Computed values

| Crystal | Symmetry | System | Method | Result |
|---|---|---|---|---|
| Ti3InS6 | P-3m1, no. 164 | chlorine on the sulfur site (site 1 of 3), 1 in 24 | r²SCAN+rVV10 | lattice constant a 3.403 Å; lattice constant c 19.74 Å; mean distance from the doped site to its 3 nearest neighbours 2.535 Å; change in volume per atom 0.544 % |
| RaMg2S3 | Immm | Bi substituting for S (6-fold site), 1 in 27 | DFT-r2SCAN | lattice constant a 4.229 Å; lattice constant b 5.274 Å; lattice constant c 13.10 Å; mean distance from the doped site to its 2 nearest neighbours 2.737 Å; change in volume per atom 1.786 % |
| Ir5Co9 | P3m1 | Au substituting for Ir (site 3 of 5), 20% Au | DFT-PBEsol | lattice constant a 2.626 Å; lattice constant c 28.67 Å; mean distance from the doped site to its 12 nearest neighbours 2.681 Å; change in volume per atom 1.917 % |
| Ta3B2 | P4/mbm, no. 127 | silver on the tantalum site (6-fold site), 1 in 24 | DFT-r2SCAN | lattice constant a 6.177 Å; lattice constant c 3.305 Å; mean distance from the doped site to its 6 nearest neighbours 2.538 Å; change in volume per atom 0.398 % |